First-principles data

Calculations on a Ga atom (bonded to 4 O; 3.93 Å from the defect) at an O vacancy holding one H (charge +1; as H on metal; the missing O was bonded to 4 Zn; nearest metals Zn at 1.8 Å, Zn at 2.0 Å, Zn at 2.5 Å, Zn at 3.0 Å and Ga at 3.0 Å) in amorphous gallium zinc oxide with an atomic Ga:Zn ratio of 1:2 with DFT (r2SCAN) (remark: such values missed their lab check; a learned potential made the glass) yield a ⁷¹Ga NMR quadrupolar coupling parameter C_Q of -13.5 MHz and a η (EFG) of 0.73.
With rev-vdW-DF2 with HSE06 band edges, we obtain for Al on Hf's site in 1T-HfS2 in P-3m1 (with the pure elements as reservoirs) (remark: not checked against measurements) a defect formation energy with EF halfway between the VBM and CBM of 2.54 eV and a lowest-formation-energy charge state at midgap of -1 e.
Calculations on H interstitial in an amorphous In-Zn mixed oxide (In:Zn = 1:1 by moles of metal) (realization no. 4 of the 162-atom cell) with HSE06 + transition-state theory with r²SCAN prefactors (remark: a learned potential made the glass; the activation energy is too high, to judge by measurements; corrected for the glass's own relaxation) yield a log10 of the defect diffusion coefficient in cm²/s for charge state +1 at 100 °C of -20.7, a log10 of the defect diffusion coefficient in cm²/s for charge state +1 at 200 °C of -16.7, a log10 of the defect diffusion coefficient in cm²/s for charge state +1 at 300 °C of -14.1 and a log10 of the defect diffusion coefficient in cm²/s for charge state +1 at 400 °C of -12.3.
Calculations on the gas-phase dissociation WF5Cl → WF4Cl + F with B2GP-PLYP-D3(BJ)//ωB97X-D3(BJ) (remark: not checked against measurements) yield a bond dissociation energy at 0 K of 4.70 eV.